With rev-vdW-DF2//r2SCAN+rVV10, we obtain for the reaction BH3(g) → BH2* + H* (dissociative adsorption) at facing atoms of two dimer rows (bare Si and bare Si) on clean Si(001)-2x1 (2.36 nm² cell) (remark: r2SCAN+rVV10 missed its lab check on barriers; the path was followed in a higher electronic state) an activation barrier relative to the adsorbed state of 0.55 eV, a ΔE‡ measured from the infinitely separated reactants of -0.75 eV and a reverse activation barrier Ea(rev) of 1.43 eV.

Calculations on the reaction O-AlMe(OiPr)* + H2O → O-Al(OH)(OiPr)* + CH4 (co-reactant's ligand exchange; following O-H* + AlMe2(OiPr) → O-AlMe(OiPr)* + CH4; the grafted Al is bonded to one O and one OH of the surface) on hydroxylated (101) surface of α-cristobalite SiO₂, 4.9 OH nm⁻², all single silanols (1.63 nm² cell) with rev-vdW-DF2//r2SCAN+rVV10 (remark: r2SCAN+rVV10 missed its lab check on barriers; a lower path may exist) yield an activation barrier relative to the adsorbed state of 1.23 eV, a ΔE‡ measured from the infinitely separated reactants of 0.38 eV and an activation energy of the reverse reaction starting from the adsorbed products of 1.92 eV.

Calculations on the reaction BuSH → SBu* + H* (by S-H scission; BuSH = butanethiol) on amorphous HfO2 with 6.7 OH per nm² (1.19 nm² cell) with optB88-vdW//r2SCAN+rVV10 (remark: r2SCAN+rVV10 missed its lab check on barriers; one patch of a glass that a learned potential made) yield an activation energy from the adsorbed state of 0.32 eV and a transition-state level, with the zero of energy at the separated reactants of -0.85 eV.

Calculations on the reaction Hf-N-H* + SiH2Cl2 → Hf-N-SiH2Cl* + HCl (next cycle's ligand exchange; following N-H* + HfCl4 → N-HfCl3* + HCl and then N-HfCl3* + NH3 → N-HfCl2(NH2)* + HCl and then N-HfCl2(NH2)* + NH3 → N-HfCl(NH2)2* + HCl and then N-HfCl(NH2)2* + NH3 → N-Hf(NH2)3* + HCl; the grafted Hf is bonded to one N and two NH2 of the surface) on β-Si₃N₄(0001) with 6.0 surface NH₂ and 6.0 surface NH species per square nanometre (1.50 nm² cell) with r2SCAN+rVV10 (remark: this method missed its lab check on barriers; a barrierless path may exist; other bonds change too; the saddle covers only part of the step) yield an activation barrier relative to the adsorbed state of 0.76 eV, a ΔE‡ measured from the infinitely separated reactants of -1.03 eV, an activation energy of the reverse reaction starting from the adsorbed products of 0.15 eV and an overall kinetic barrier for reaction and desorption (largest cumulative climb between any state and a later one) of 1.64 eV.